Q: What does r2SCAN meta-GGA give for ordered PbSe0.5S0.5 (C2/m)?
A: The volume is 28.0 Å³/atom.

Q: What does GGA-PBEsol give for AlGa3Se4 (C2)?
A: The formation energy is -0.49 eV/atom.

Q: What does HSE06 hybrid DFT give for ScRhPd2 (P4/mmm)?
A: The elastic constant C13 is 137.4 GPa, the elastic constant C33 is 234.9 GPa, the elastic constant C44 is 92.13 GPa, the Poisson's ratio (Hill average) is 0.319, the longitudinal speed of sound in a polycrystal is 5.180 km/s and the transverse speed of sound in a polycrystal is 2.669 km/s.

Task: estimate the GGA-PBEsol result for NbRhCu4 (F-43m) (at p = 9 GPa).
Answer: lowest optical phonon at the zone centre (negative if imaginary) 105.6 cm⁻¹

Q: What does GGA-PBEsol give for Tl2ZrCl4Br2 (C2/m)?
A: The bulk modulus is 11 GPa.

Task: estimate the r2SCAN meta-GGA result for ordered Mg0.5Cd0.25Hg0.25Te (P3m1) (biaxially strained by -1% in the (0001) plane).
Answer: energy relative to the unstrained cell 1.535 meV/atom and mean in-plane stress, positive in tension -0.716 GPa

Q: What does PBEsol+D3(BJ) give for CdZn4O5 (R3m) (+3% biaxial strain in the (0001) plane)?
A: The volume is 12.8 Å³/atom.

Task: estimate the r²SCAN+SOC result for CuAuSn (I4/mmm) (biaxially strained by +1.5% in the (001) plane) (remark: doubtful).
Answer: energy relative to the unstrained cell 2.545 meV/atom

Task: estimate the GGA-PBEsol result for BaCu2Ni (R3m).
Answer: volume 19.9 Å³/atom

Task: estimate the HSE06 hybrid DFT result for Cu3Co4Ge2 (P-3m1).
Answer: density of states within about 0.2 eV of the Fermi level 0.272 states/eV per atom, spin polarisation near the Fermi level -22.47 % and largest spin moment on one atom 1.965 μB

Q: What does HSE03 give for Ba2VO4 (I4/mmm)?
A: The volume is 15.1 Å³/atom.

Q: What does PBE0 give for Cs2O (P-3m1)?
A: The calculated band gap is 2.78 eV.
Measurements on Cs2O (R-3m) find a band gap of 2.0 eV.